Calculated properties

According to r2SCAN+rVV10, orthorhombic LuPdP (space group Pnma, #62) has an E_form of -1.4 eV/atom.
According to hybrid DFT (HSE06), chalcopyrite magnesium germanium phosphide has an E_form of -0.4 eV/atom.